DFT results

CH₃CH(OH)CH₂NCH₂_ad → CH₃CH(O)CH₂NCH₂_ad + H_ad on δ-Ni₂Si (100) (Ni-terminated, axes b < a < c) by rev-vdW-DF2 (remark: not checked against measurements) → reaction energy for separately adsorbed reactants and products -0.44 eV
isolated Ru atom on defective free-standing ML 1T-HfSe₂ (one V_Se, upper Se sublayer) by HSE06+rVV10 on r2SCAN+rVV10 geometries (remark: not checked against measurements; may not be converged; a trap on the path costs more to leave; assumes that the spin changes freely) → ΔE‡ for downward passage through the sheet, relative to the landing site on the upper face 0.92 eV, out-of-plane diffusion barrier across the sheet from the bottom side, from the landing site 1.28 eV
interstitial H in amorphous In-Ga-Zn oxide (In:Ga:Zn = 4:1:1), charge -1, with H bonded to In at 1.85 Å, In at 2.09 Å, and 2.79 Å from the nearest O by DFT-r2SCAN (remark: a learned potential made the glass; this method's wavenumbers just missed their lab check) → frequency of the highest harmonic H mode 1468 cm^-1, QB(H) -0.48 e
a-In-Zn-O (cation ratio In:Zn = 2:1), In atom (bonded to 5 O; 2.77 Å from the defect) at an O vacancy holding two H (charge 0; as two H on metals; the missing O was bonded to 4 In; nearest metals In at 2.1 Å, In at 2.2 Å, In at 2.7 Å, In at 3.0 Å and In at 3.5 Å) by HSE06 on r2SCAN geometries (remark: such values missed their lab check, which had only other elements; a learned potential made the glass; the structure isn't a minimum in HSE06) → C_Q(¹¹⁵In) 123 MHz
clean Ru(0001), bis(ethylcyclopentadienyl)ruthenium adsorbed on a full inhibitor layer of butanethiol (bound by BuSH → C4H9S* + ½ H2; 5.7 per nm²), less one molecule per cell,, at a gas pressure of 10 Pa, in a 1.57 nm² simulation cell by transition-state theory on rev-vdW-DF2//r2SCAN+rVV10 (remark: not checked against measurements; with estimated vibrations) → log10 of the equilibrium fractional coverage by the intact molecule at 250 °C, ignoring reactions -9.3
a-Al₂O₃ slab with 7.2 surface OH per nm², reaction O-H* + MoOF4 → O-MoOF3* + HF at a full inhibitor layer of acetylacetone (enol) (bound by Hacac + OH* → C5H7O2* + H2O; 3.6 per nm²), less one molecule per cell,, in-plane cell area 1.11 nm² by optB88-vdW//r2SCAN+rVV10 (remark: not checked against measurements; one patch of a glass that a learned potential made; the slab has a lower form; the top may be a constrained point on the way into the layer) → transition-state energy referenced to the reactants at infinite separation -0.57 eV, ΔE‡ shift of the TS level by the inhibitor (inhibited − uninhibited, best site on each) 0.64 eV
intermediate of the gas-phase ligand exchange Ru(EtCp)2 + Al(CH3)3 → Ru(EtCp)(CH3) + Al(EtCp)(CH3)2, spin multiplicity 1, containing both the breaking and the forming bonds by PBE0-D3(BJ)//ωB97X-D3(BJ) (remark: not checked against measurements) → H(298 K) − ΣH(free reactants, 298 K) 117.5 kJ/mol
the gas-phase reaction GaMe2(OMe) → GaHMe2 + HCHO by transition-state theory on ωB97M(2)//PBE0-D3(BJ) (remark: not checked against measurements; the saddle lies below the separated products) → log10 of the high-pressure-limit rate constant in s⁻¹ at 200 °C -4.1, log10 of the high-pressure-limit rate constant in s⁻¹ at 300 °C -1.1, log10 of the high-pressure-limit rate constant in s⁻¹ at 400 °C 1.0
clean TiN(100) surface, reaction MoCl5 → MoCl4* + Cl* at a full inhibitor layer of 1-hexyne (bound by BuCCH → C6H9* + ½ H2; 5.6 per nm²), less one molecule per cell,, in-plane cell area 1.78 nm² by optB88-vdW//r2SCAN+rVV10 (remark: not checked against measurements; other bonds change too; the inhibitors move aside, over an unknown barrier) → reaction energy from the separated reactants to the adsorbed products -3.73 eV
amorphous 1:3:6 indium-gallium-zinc oxide, O atom (of those within 4 Å) whose 1s level changes most at an O vacancy (charge +2) by LAK on r2SCAN geometries (remark: such values missed their lab check; a learned potential made the glass; some sites aren't minima in HSE06; some sites include a lasting rearrangement of the glass) → size of the quadrupole coupling C_Q of ¹⁷O (mean over the 4 sites where it's bonded to 1 In, 1 Ga and 2 Zn) 2.61 MHz
the reaction CH3CCHC* → CH2CCHC* + H* on Ni(111) by harmonic transition-state theory on rev-vdW-DF2 (remark: this method missed its lab check on barriers) → log10 of the forward rate coefficient in s⁻¹ at 200 °C 9.1, log10 of the forward rate coefficient in s⁻¹ at 300 °C 9.7, log10 of the forward rate coefficient in s⁻¹ at 400 °C 10.1, log10 of the reverse rate constant in s⁻¹ at 300 °C, per site at unit coverages 8.6
CN* adlayer on TiSi(210) (Si termination, b < c < a), slab cell with a surface area of 0.97 nm² by rev-vdW-DF2 → surface work function at 1.0 adsorbates/nm² 4.75 eV, layer-averaged Bader charge of the adsorbates at a surface density of 1.0 nm⁻² -1.59 e, surface work function at 2.1 adsorbates/nm² 4.90 eV, layer-averaged Bader charge of the adsorbates at a surface density of 2.1 nm⁻² -1.55 e, surface work function at 3.1 adsorbates/nm² 5.34 eV, layer-averaged Bader charge of the adsorbates at a surface density of 3.1 nm⁻² -1.29 e
thermal ALD of CoAl on Al/Co-terminated CoAl(110) from CoCp2, then Al(CH3)3, then H2, doses: 10 Pa for 2 s then 100 Pa for 10 s then 100 Pa for 10 s, with 5 s purges by a mean-field microkinetic model on r2SCAN+rVV10//rev-vdW-DF2 (worse than guessing on published processes) (remark: this model missed its lab check; the model has no sink for the precursor's carbon, so any that stays limits growth; the slab's lower magnetic state isn't used; no growth of CoAl; that may be false, as this functional puts deposition too far uphill) → net growth per cycle of aluminum at a deposition temperature of 100 °C 0.00 atoms/nm², net growth per cycle of cobalt at a deposition temperature of 100 °C 0.00 atoms/nm²
C(ads) on Rh(111) by r2SCAN+rVV10//rev-vdW-DF2 (remark: the same calculation in rev-vdW-DF2 missed its lab check; the slab's lower magnetic state isn't used) → energy of formation from CH₄(g) and H₂(g) 1.40 eV
missing oxygen atom in amorphous In-Ga-Zn oxide with In, Ga and Zn in the atomic ratio 1:4:1, S4 (174-atom structural model) by HISS + transition-state theory with r2SCAN prefactors (remark: a learned potential made the glass; not checked against measurements) → lg(D / cm² s⁻¹) at 100 °C, Fermi level at EC, with trapping at charge 0 -34.5, lg(D / cm² s⁻¹) at 200 °C, Fermi level at EC, with trapping at charge 0 -27.2, lg(D / cm² s⁻¹) at 300 °C, Fermi level at EC, with trapping at charge 0 -22.5, lg(D / cm² s⁻¹) at 400 °C, Fermi level at EC, with trapping at charge 0 -19.2
monoclinic hafnia in No. 14, Zr_Hf–V_O, charge +2, on the O site with 3 Hf at 2.04 to 2.14 Å, atom: O with 2 Hf at 2.03 to 2.15 Å and 1 Zr at 2.12 Å, 2.1 Å from the defect by HSE06 ΔSCF on r2SCAN geometries (remark: such values missed their lab check) → O 1s XPS chemical shift vs. the equivalent site in the defect-free crystal 0.69 eV, O 1s core-level binding energy shift relative to the average over O sites in the perfect crystal 0.43 eV
Au_6 adsorbed on pristine β-Mo₂N(001), putative global minimum, unreacted with the surface by DFT-PBEsol (remark: the same calculation in r2SCAN+rVV10 missed its lab check; the flat form isn't level) → cluster binding energy per atom vs. separated adatoms on the surface (positive = bound) -0.09 eV, binding energy of one atom to the rest of the adsorbed cluster, relative to an isolated adatom (positive if bound) -0.65 eV, excess energy per atom relative to the bulk metal -0.15 eV, mean adsorption energy per atom relative to free atoms (positive = exothermic) 3.88 eV, reaction energy for dissociation into adsorbed fragments of 4 and 2 atoms 1.63 eV, reaction energy for dissociation into adsorbed fragments of 3 and 3 atoms 0.65 eV
clean Mo(110), ordered monolayer of the phosphonic acid C12H24F3O3P (R-PO(OH)2 → RPO3H* + ½ H2, R = 12,12,12-trifluorododecyl), packing density 3.58 molecules/nm², 1 per supercell by r2SCAN+rVV10 on rev-vdW-DF2 geometries (remark: this kind of calculation missed its lab check; such changes were mostly too negative) → work-function modification Δϕ due to the coating -0.96 eV
solid Rh(C15H27Si)(C6H10) (C15H27Si has SMILES Cc1c(C)c([Si](C)(C)C(C)(C)C)[c-](C)c1C, C6H10 has SMILES C=C(C)C(=C)C), P1̄ molecular crystal with 2 formula units in the primitive unit cell by r2SCAN-D4//rev-vdW-DF2 (remark: the same calculation in rev-vdW-DF2 missed its lab check on differences between like compounds) → static-lattice sublimation energy 113.7 kJ/mol, ΔH_sub(298 K) estimated as ΔE_static − 2RT 108.7 kJ/mol, D4 London dispersion contribution to the sublimation energy (no vibrations) 81.1 kJ/mol
YAG (YAG), P_Y by DFT-HSE06 → closest phosphorus–oxygen distance, charge state +2 1.53 Å, displacement of P from the lattice site in charge state +2 1.09 Å, closest phosphorus–oxygen distance, charge state 0 1.67 Å, displacement of P from the lattice site in charge state 0 0.82 Å
dissociation AlH₂(Me-amd)* → AlH₂* + Me-amd* on the Al/Sc-terminated Al₃Sc(111) surface, Me-amd: N,N'-dimethylacetamidinate by RPBE//rev-vdW-DF2 (remark: DFT didn't follow the whole path; the top lies below the separated reactants or products) → transition-state level on the energy profile, with the gas-phase reactant as zero 0.07 eV
α-cristobalite SiO₂(101) with a single-silanol surface concentration of 4.9 × 10¹⁴ cm⁻², reaction O-SiI3* + H → O-SiI2* + HI (ligand's removal by a hydrogen atom; following O-H* + SiI4 → O-SiI3* + HI; the grafted Si is bonded to one O of the surface), A_cell = 1.63 nm² by r2SCAN+rVV10 (remark: not checked against measurements) → E_rxn (non-interacting reactants to non-interacting products) -0.14 eV, pre-desorption reaction energy E_rxn (vs. separated reactants) -0.51 eV, desorption energy of the gas-phase product 0.37 eV
beta-silicon nitride in No. 176, C_N–P_Si, lowest formation energy configuration for each q by DFT-r2SCAN (remark: the pair may not be bound; not checked against measurements) → defect relaxation volume in charge state -2 at EF = E_VBM 6.0 Å3, relaxation volume ΔV_rel of the -2 charge state, Fermi energy at the conduction band edge 1.4 Å3, strain derivative of the defect formation energy, dE_f/dε, for biaxial tension in the (001) plane, q = -2, EF at the VBM -218 meV/%, rate of change of the formation energy with uniaxial-stress tensile strain along [100], q = -2, Fermi energy at the valence band edge, lowest value over orientations -110 meV/%, max. dE_f/dε over orientations (uniaxial stress ∥ [100], tensile ε > 0, q = -2, EF = E_VBM) 30 meV/%
Mo + Lu system (two neutral atoms in free space), zero of energy at infinitely separated atoms, lowest electronic state obtained by scalar-relativistic Hartree-Fock (remark: not checked against measurements) → energy relative to the separated atoms at R = 0.35 Å 10002.3 eV, energy relative to the separated atoms at R = 0.4 Å 6852.4 eV, energy relative to the separated atoms at R = 0.45 Å 4807.8 eV, energy relative to the separated atoms at R = 0.5 Å 3384.7 eV, energy relative to the separated atoms at R = 0.6 Å 1763.2 eV, energy relative to the separated atoms at R = 0.7 Å 997.7 eV